Calculated properties

GGA-PBE predicts that orthorhombic ordered Ge0.75Si0.25O2 (No. 71) (ε_[100] = -3.6%, uniaxial) has a hole conductivity effective mass (directional harmonic mean) of 1.392 mₑ, a strain energy Es of 17.88 meV atom⁻¹ and a uniaxial stress (tension positive) of -17.49 GPa. PW91 predicts that monoclinic HfTaMoSi6 (No. 3) has a near-Fermi-level density of states (DOS, window half-width ≈ 0.2 eV) of 0.285 states/eV per atom. AM05 predicts that monoclinic Li3AgB4C4 (No. 10) has a calculated Eg (direct) of 0.729 eV. DFT-LDA predicts that hexagonal Ti6GaBSb (No. 174) (+1% [0001] uniaxial strain, lateral dimensions fixed) has a near-Fermi-level density of states (DOS, window half-width ≈ 0.2 eV) of 0.711 states/eV per atom. WC gives trigonal Hf3WFe8 (No. 156) a near-Fermi-level density of states (DOS, window half-width ≈ 0.4 eV) of 1.192 states/eV per atom, a degree of spin polarisation around EF of -5.17 % and a largest local magnetic moment (spin contribution) of 1.629 Bohr magnetons. GGA-PBE predicts that cubic Nb4C3N (No. 221) (cell parameters taken from V4C3N) has a near-Fermi-level density of states (DOS, window half-width ≈ 0.2 eV) of 0.281 states/eV per atom. MACE-MPA-0 (machine-learned potential) predicts that trigonal InBNAs (No. 156) has an incompressibility of 73 GPa. GFN1-xTB (tight binding) predicts that cubic InB3P4 (No. 215) has a lowest optical phonon frequency at Γ (imaginary shown as negative) of -31.66 1/cm. r²SCAN predicts that hexagonal ordered In0.25Ga0.75N (No. 186) (+1.12% [1-100]/[0001] shear strain) has a strain energy Es of 0.397 meV atom⁻¹ and a stress in shear of 0.924 GPa. PBE+U gives cubic K4MgMn3F12 (No. 229) a formation energy from the elements of -3.17 eV per atom. GFN1-xTB (tight binding) predicts that GaB4As5 (R3m) has an average volume per atom of 14.9 Å³ per atom. GGA-PBE predicts that monoclinic Ge3C (No. 8) has a near-Fermi-level density of states (DOS, window half-width ≈ 0.4 eV) of 0.149 states/eV per atom. r²SCAN gives CeN (Fm-3m) (remark: doubtful) a near-Fermi-level density of states (DOS, window half-width ≈ 0.2 eV) of 1.182 states/eV per atom. PET-MAD-S 1.6 (machine-learned potential) predicts that T-lanthanum cuprate (No. 139) (under biaxial strain of +1.2% in the (110) plane) has a strain energy Es of 2.902 meV atom⁻¹ and a mean in-plane stress σ∥ (positive = tensile) of 2.839 GPa. GGA-PBEsol gives monoclinic Nb2TiVS8 (No. 8) (+3% biaxial strain in (001), no Poisson relaxation) a magnetic moment per atom of 0.13 μB/atom. GGA-PBEsol gives Sn2Si3C5 (R3m) (+3% biaxial strain in the (10-10) plane) a hole conductivity effective mass (directional harmonic mean) of 0.442 mₑ, a strain energy Es of 27.53 meV atom⁻¹ and a mean in-plane stress σ∥ (positive = tensile) of 11.30 GPa. GGA-PBEsol gives tetragonal Pd3Cu (No. 139) a cell parameter a of 3.790 Å, a lattice parameter c of 7.708 Å, a density ρ of 11.48 g/cm³ and a mean nearest-neighbour distance of 2.680 Å. GGA-PBEsol predicts that monoclinic V2Co3Cu3 (No. 12) (ε_[001] = -4.5%, uniaxial) has a longest Co bond length in the first coordination shell of 2.600 Å. DFT-LDA predicts that rhombohedral LaYSc2O6 (No. 155) has a calculated band gap of 3.81 eV. GGA-PBE predicts that tetragonal Hf2CoPt3Si4 (No. 115) has a near-Fermi-level density of states (DOS, window half-width ≈ 0.2 eV) of 0.550 states/eV per atom, a degree of spin polarisation around EF of 0.85 % and a largest local magnetic moment (spin contribution) of 0.654 Bohr magnetons. GGA-PBE gives tetragonal ordered AuCl0.5Br0.5 (No. 109) (under biaxial strain of -2.4% in the (001) plane) an average volume per atom of 29.4 Å³ per atom. rSCAN predicts that orthorhombic Ta2NbVSi4 (No. 47) has a calculated band gap of 0.00 eV. DFT-LDA gives trigonal Au2CoIn (No. 156) a near-Fermi-level density of states (DOS, window half-width ≈ 0.2 eV) of 0.929 states/eV per atom, a ⟨vF⟩ of 2.704 10⁵ m/s, a degree of spin polarisation around EF of -62.88 % and a largest local magnetic moment (spin contribution) of 1.405 Bohr magnetons. GGA-PBE predicts that tetragonal cadmium tin arsenide (No. 115) has an average volume per atom of 29.3 Å³ per atom. PBE+D3(BJ) gives 1T-tantalum diselenide (under biaxial strain of -1.5% in the (0001) plane) a near-Fermi-level density of states (DOS, window half-width ≈ 0.2 eV) of 0.459 states/eV per atom, a ⟨vF⟩ of 6.124 10⁵ m/s, a strain energy Es of 5.450 meV atom⁻¹ and a mean in-plane stress σ∥ (positive = tensile) of -2.628 GPa. DFT-LDA predicts that hexagonal TaSTe (No. 187) has an average volume per atom of 21.2 Å³ per atom. CHGNet 0.3.0+D3(BJ) (machine-learned potential) gives Ba3In2O6 (I4/mmm) (-2.4% biaxial strain in the (100) plane) a strain energy Es of 6.317 meV atom⁻¹ and a mean in-plane stress σ∥ (positive = tensile) of -2.696 GPa. PBE0@PBE predicts that monoclinic ordered SnGe1.5Si0.5N4 (No. 6) (under biaxial strain of -1% in the (001) plane) has a calculated Eg (direct) of 3.211 eV. r²SCAN predicts that RbZrFeAs2 (I-4m2) (no spin) (remark: doubtful: it includes the strain energy of another functional's geometry) has a total energy with respect to the ferromagnetically initialised solution of 1443 meV per Fe atom. TPSS predicts that monoclinic TaCrP8 (No. 5) (remark: doubtful: it includes the strain energy of another functional's geometry) has a formation energy from the elements of -0.26 eV per atom. SCAN predicts that orthorhombic WTi2VO8 (No. 47) (remark: doubtful: it includes the strain energy of another functional's geometry) has a formation energy from the elements of -2.84 eV per atom. revPBE gives cubic Ni2AgSn (No. 216) an average volume per atom of 15.4 Å³ per atom.